Q: What does r2SCAN meta-GGA give for neutral Al on the Ta site (site 2 of 2) in monoclinic lanthanum aluminum tantalum oxide LaAlTa₂O₈ (Cm) (24-atom cell) (remark: doubtful)?
A: The net spin magnetic moment per cell is 2 μB and the largest atomic spin magnetic moment is 1.152 μB.

Q: What does rev-vdW-DF2 give for neutral Se on the Tl site in tetragonal thallium copper selenide TlCuSe (P4/nmm) (24-atom cell) (remark: doubtful)?
A: The net spin magnetic moment per cell is 0.199 μB and the largest atomic spin magnetic moment is 0.016 μB.

Q: What does HSE06 hybrid DFT give for Mn substituting for Rh in IrRh2Pt (P4/mmm) (1 in 16) (remark: doubtful)?
A: The net spin magnetic moment per cell is 0.005 μB.

Q: What does r2SCAN meta-GGA give for Cl at the O position (6-fold site) in tetragonal sodium neptunium oxide Na₄NpO₅ (I4/m) (1 in 20)?
A: The net spin magnetic moment per cell is 5 μB and the largest atomic spin magnetic moment is 1.573 μB.

Task: estimate the r²SCAN+rVV10 result for N at the O position (next to 1 Fe and 1 Ti) in rhombohedral SrBiFeTiO₆ (R3) (1 in 24) (remark: not the ground state).
Answer: net spin magnetic moment per cell 19 μB and largest atomic spin magnetic moment 4.003 μB

Q: What does r²SCAN+D3(BJ)-ATM give for N at the O position in rhombohedral H₃OBr (R3m) (1 in 9)?
A: The net spin magnetic moment per cell is 1 μB.

Task: estimate the DFT (PBEsol) result for vanadium at the Ag position in alpha-AgGaO₂ (1 in 7).
Answer: net spin magnetic moment per cell 2.074 μB

Task: estimate the PBEsol+U result for Ni at the Cu position in rhombohedral Ba₂CuO₂F (R3̄m) (1 in 7).
Answer: net spin magnetic moment per cell 1 μB and largest atomic spin magnetic moment 0.893 μB

Task: estimate the BEEF-vdW result for Mo substituting for Ag in Ag2CdGeS4 (Pmn21) (1 in 8).
Answer: net spin magnetic moment per cell 1 μB and largest atomic spin magnetic moment 0.627 μB

Q: What does HISS give for a neutral Ag vacancy in AgCuO2 (P63/mmc) (32-atom cell)?
A: The net spin magnetic moment per cell is 15 μB and the largest atomic spin magnetic moment is 1.108 μB.

Q: What does DFT-LDA give for I at the Te position in tetragonal RbK₂TeH (P4/mmm) (1 in 8) (remark: doubtful)?
A: The net spin magnetic moment per cell is 0.156 μB and the largest atomic spin magnetic moment is 0.002 μB.

Task: estimate the HSE12s result for neutral Fe on the Cr site in tetragonal chromium iron gallium nitride Cr₂FeGaN (P4/mmm) (30-atom cell).
Answer: net spin magnetic moment per cell 60.25 μB and largest atomic spin magnetic moment 3.242 μB